PET-OMat-S (machine-learned potential) predicts that L12 Pd₃Fe (-1.2% biaxial strain in the (001) plane) has a strain energy of 2.377 meV/atom and an average of the two in-plane principal stresses (tension taken as positive) of -2.176 GPa.
PBE gives Ag3AuCu2Sn2 (space group Amm2) (at 20 GPa) a volume of 15.6 Å³/atom.
r2SCAN gives ordered W₀.₇₅Mo₀.₂₅Se₀.₇₅Te₁.₂₅ (space group Pm) (+1.6% uniaxial strain along [010]) a density of states within about 0.4 eV of the Fermi energy of 0.223 states/eV per atom.
LDA predicts that In7GaAs8 (space group Pm) (-1.5% biaxial strain in the (001) plane) has a length of lattice vector a of 7.219 Å, a unit-cell parameter b of 4.169 Å, a c lattice constant of 14.16 Å, a density of 5.823 g/cm³, a ⟨dNN⟩ of 2.548 Å and a minimum first-shell distance around In of 2.572 Å.
r2SCAN gives a sheet of SnSb2Te4 (+3% biaxial strain in its plane) an electron effective mass of 0.11 m_0.
rev-vdW-DF2 predicts that HfMo2Se6 (space group P-3m1) has a density of states within about 0.2 eV of the Fermi energy of 0.391 states/eV per atom.
r2SCAN predicts that Hf4ZrCN4 (space group Imm2) (-2.4% biaxial strain in the (001) plane, other dimensions held) has a ⟨dNN⟩ of 2.216 Å, a minimum first-shell distance around C of 2.213 Å and a longest C–X distance (X = first-shell neighbor) of 2.268 Å.
PBEsol predicts that a sheet of WSSe (-1.6% biaxial strain in its plane) has a ⟨dNN⟩ of 2.434 Å, a thickness excluding van der Waals radii of 3.283 Å, a minimum first-shell distance around S of 2.395 Å and a longest S–X distance (X = first-shell neighbor) of 2.395 Å.
optB88-vdW predicts that HfSnS₄ (hafnium tin sulfide) (space group Cmmm) (+1.5% uniaxial strain along [100]) has a density of states within about 0.2 eV of the Fermi energy of 0.070 states/eV per atom.
PBEsol predicts that CoPtNi₂Si₄ (cobalt platinum nickel silicide) (space group Pm) (-1.2% biaxial strain in the (001) plane) has a density of states within about 0.2 eV of the Fermi energy of 0.272 states/eV per atom, a strain energy of 3.864 meV/atom and an average of the two in-plane principal stresses (tension taken as positive) of -4.183 GPa.
revPBE+D3(BJ) predicts that MgSnN2 (space group R3m) has a GH of 50.84 GPa, a Young's modulus (Voigt–Reuss–Hill average) of 133.1 GPa, an elastic modulus C11 of 211.1 GPa, an elastic modulus C12 of 86.74 GPa, an elastic modulus C13 of 56.66 GPa and an elastic modulus C33 of 222.9 GPa.
PBE gives Ni2Cu3Al (space group Pm) a minimum first-shell distance around Ni of 2.451 Å and a longest Ni–X distance (X = first-shell neighbor) of 2.626 Å.
MACE-MPA-0 (machine-learned potential) predicts that Li2 Nb2 O3 Te3 (space group R3) has a volume of 19.3 Å³/atom.
r2SCAN+rVV10 gives WAsI (space group Pm) (-4.5% biaxial strain in the (001) plane) a computed band-gap energy of 0.00 eV.
LDA predicts that rhombohedral Sb (started as R-3m) has a computed band-gap energy of 0.00 eV. Experiment gives Sb (amorphous) a band gap of 0.1 eV.
PBEsol gives intermetallic FeNi₂ (space group I4/mmm) (+1.6% biaxial strain in the (001) plane) an out-of-plane strain ε⊥ for the (001) orientation of -1.758 %.
PBE predicts that a two-dimensional crystal of ZrSe₂ (zirconium selenide) (+2.4% uniaxial strain along a shortest lattice vector, other dimensions held) has a computed band-gap energy of 0.57 eV.
HSEsol gives ZrSSe (space group C2/m) (on the lattice of SnSSe) a computed band-gap energy of 1.16 eV. As measured, ZrSSe (P-3m1) has a band gap of 1.46 eV (single crystal, n-type, approximate).
Stillinger-Weber (force field) predicts that Cd6SSe2Te3 (space group P3m1) has a bulk elastic modulus of 48 GPa.
LDA gives intermetallic NiAgCu₂ (space group P2) a computed band-gap energy of 0.00 eV.
MACE-MPA-0 (machine-learned potential) gives V₂HfSi (vanadium hafnium silicide) (space group Fm3̄m) (+1% uniaxial strain along [001]) a strain energy of 0.201 meV/atom and a uniaxial normal stress (compression negative) of 0.416 GPa.
r2SCAN predicts that h-BN (space group P6₃/mmc) (+2.4% biaxial strain in the (0001) plane) has an electron effective mass of 0.54 m_0.
PBEsol gives Zr2Si3C5 (space group P3m1) a volume of 12.6 Å³/atom.
PET-MAD-S 1.6 (machine-learned potential) predicts that a two-dimensional crystal of SnCuO₂ (tin copper oxide) has a lowest zone-centre optic mode frequency (negative when imaginary) of 160.2 cm⁻¹.